monoclinic AgAu6Nb in C2/m, #12 (-1.2% uniaxial strain along [001]) was studied in r²SCAN, where its density of states within about 0.2 eV of the Fermi level equals 0.425 states/eV per atom, its energy relative to the unstrained cell equals 0.556 meV/atom and its uniaxial stress, positive in tension equals -0.801 GPa.
Within LDA, rhombohedral Al6Si5 in R-3c, #167 is found to have a calculated band gap of 0.6 eV.
Within PET-OMat-S (machine-learned potential), tetragonal Ni2V in I4/mmm, #139 is found to have a lowest optical phonon at the zone centre (negative if imaginary) of 204.9 cm⁻¹.
hexagonal HgTlNO3Cl2 in P63/mmc, #194 was studied in HSE06+BSE, where its binding energy of the lowest direct exciton equals 2.889 eV and its energy of the lowest bright exciton equals 3.716 eV.
Within r²SCAN, orthorhombic PbFeGe in Ima2, #46 is found to have a magnetic moment of 0.9 μB/atom.
Within r²SCAN, orthorhombic SnZrHf4N8 in Amm2, #38 (-2.4% uniaxial strain along [010]) is found to have a calculated smallest direct gap of 0.791 eV.
Within BEEF-vdW, orthorhombic Al3InN2As2 in Cmm2, #35 is found to have a calculated band gap of 0.0 eV.
Within r²SCAN, trigonal W2Ta3CN4 in P3m1, #156 (on the lattice of Ta3Zr2CN4) is found to have a mean distance to the nearest neighbour of 2.249 Å and a mean distance from the W site to its 6 nearest neighbours of 2.243 Å.